DFT results

Formula; Space group; Case; Theory; Remark; Result
La4InGa2; R-3m; -; DFT-r2SCAN; -; "a-axis length 5.334 Å; c-axis lattice parameter 25.99 Å; theoretical density 6.301 g/cc; mean NN distance 3.163 Å; minimum atomic pair distance r_min 3.105 Å"
AlB2-type ZrB2; -; Ir substituting for Zr, 1 of 8 replaced; DFT-PBEsol; -; mean density of states in a window of roughly ±0.4 eV centred on EF 0.223 states/eV per atom
Sc5Si3; P63/mcm; Pb substituting for Si, 1 in 12; DFT-PBEsol; -; energy of substitution 1.03 eV
In5N2P2Sb; I-4m2; (100) surface, 5.9 Å film; DFT-r2SCAN; -; mean density of states in a window of roughly ±0.2 eV centred on EF 0.117 states/eV per atom
monoclinic Zn5CdSe3Te3; Cm, #8; Li substituting for Zn (site 3 of 5), 1 of 15 replaced; DFT-PBEsol; -; energy of substitution -0.29 eV
paramontroseite VO2; -; Mn substituting for vanadium, x_Mn = 25%; DFT-r2SCAN; -; "a-axis length 9.252 Å; cell length b 2.843 Å; c-axis lattice parameter 4.780 Å; ⟨dNN⟩ (dopant site, 6-fold coordination) 1.900 Å; per-atom volume change ΔV/V0 -0.688 %"
rhombohedral ZrHf2Al4C6; R3m, #160; Sn substituting for Al (site 3 of 4), 1 of 16 replaced; vdW-DF-cx; -; mean density of states in a window of roughly ±0.4 eV centred on EF 0.131 states/eV per atom
tetragonal InZn2La2; P4/mbm, #127; neutral La on the In site, vs. pure elements, 30 atoms/cell; r²SCAN+D3(BJ)+SOC; doubtful: it includes the strain energy of another functional's geometry; E_f 1.52 eV
orthorhombic Al4Ba2Si3Ge; C222, #21; Sb substituting for Si (5-fold site), 1 of 9 replaced; DFT-HSE06; -; energy of substitution -0.12 eV
monoclinic MoWS4; Cm, #8; Bi substituting for Mo (site 1 of 2), 1 of 6 replaced; rVV10; doubtful; "total spin magnetic moment of the cell 0.294 μ_B; maximum spin magnetic moment on a single atom 0.088 μ_B"
rhombohedral PdCo4 (11-20) surface; R-3m, #166; slab thickness = 7.6 Å; DFT-HSE06; doubtful: the cells may be in different spin or electronic states, so their differences needn't come from the stated change; "mean density of states in a window of roughly ±0.2 eV centred on EF 0.203 states/eV per atom; spin polarisation near the Fermi level 16.90 %; maximum spin magnetic moment on a single atom 2.275 μ_B"
monazite-type VLaO4; -; Gd substituting for vanadium, 1 of 4 replaced; DFT-HSE06; -; "calculated HOMO-LUMO gap 2.045 eV; total spin magnetic moment of the cell 5 μ_B; maximum spin magnetic moment on a single atom 6.764 μ_B"
monoclinic CuNi8Co4; C2/m, #12; -; DFT-r2SCAN; -; average volume per atom 10.7 A^3/atom
rhombohedral Cu8Ag (0001) surface; R-3, #148; slab thickness = 18.8 Å; BLYP; doubtful: it includes the strain energy of another functional's geometry; E_surf 1.14 J m-2
monoclinic FeRb2I4; P21, #4; -; HSE06+SOC; -; "calculated HOMO-LUMO gap 3.271 eV; maximum spin magnetic moment on a single atom 3.562 μ_B; maximum absolute m_orb over all atomic sites 0.143 μ_B"
hexagonal Cu2Ti (10-10) surface; P6/mmm, #191; slab thickness = 14.5 Å; PET-OMat-S (machine-learned potential); -; E_surf 2.01 J m-2